## Sc3AlGaN5 (Imm2)
PW91 results
remark: doubtful: it includes the strain energy of another functional's geometry
ΔE_mix vs. Immm Sc3Al2N5 and Immm Sc3Ga2N5: 4.279 meV per atom